Simulation summary

bare W(110), surface W atom (bonded to 10 W, and to Cl of the adsorbate; level with the adsorbate-free surface's top heavy atom; one of 3 alike) beside reacted TaCl5 (split into Cl4Ta (on W) and Cl (on W)), coverage 0.88 per nm² by PBEsol ΔSCF on r2SCAN+rVV10 geometries (remark: its lab check passed, but had no case like this; other products may be lower) => W 4f7/2 core-level binding energy (CLBE, Fermi-level reference, aligned to one measured peak) 31.24 eV, binding energy offset of the tungsten 4f7/2 photoemission peak from the substrate's own peak -0.15 eV